BaVTe₃ (Cmc2₁, no. 36); DFT-HSE06; calculated bandgap energy: 0.0 eV
C16H12CdN2O8 (P2/c); r²SCAN+rVV10 shifted to the HSE06 gap; direct optical absorption onset E_onset at 1 μm⁻¹: 4.01 eV; calculated blueshift of the absorption onset from the bandgap: 0.06 eV; direct optical absorption onset E_onset at 10 μm⁻¹: 4.56 eV; optical absorption coefficient for vertical transitions at a wavelength of 589 nm: 0.00 per μm; limiting efficiency of a 0.5-micrometre-thick solar cell based on the direct absorption spectrum: 0.0 %
La₃Al₃Ge₂ (Cmcm, no. 63); DFT-r2SCAN; Im ε_inter at ħω = 3 eV: 15; Im ε_inter at ħω = 5 eV: 8.1
SrTiN₂ (P4/nmm, no. 129); DFT-r2SCAN; bulk modulus B: 131 GPa
Rb2Zn3(P2O7)2 (P21); DFT-HSE06; calculated direct band gap: 6.24 eV; calculated E_gap with SO coupling: 6.21 eV
Na₂O₂·8H₂O (C2/c, no. 15); DFT-HSE06; calculated bandgap energy: 5.6 eV
Nb8Ru (I4/mmm); DFT-r2SCAN; elastic tensor component C11: 294 GPa; elastic tensor component C12: 133 GPa; elastic tensor component C13: 149 GPa; elastic tensor component C33: 282 GPa; elastic tensor component C44: 36.5 GPa; elastic tensor component C66: 35.5 GPa
Zr₃Pd₂CuZn₃ (P-62m, no. 189); DFT-r2SCAN; reflectance at a wavelength of 450 nm: 54 %; reflectance at a wavelength of 550 nm: 59 %; reflectance at a wavelength of 633 nm: 61 %; reflectance at a wavelength of 650 nm: 61 %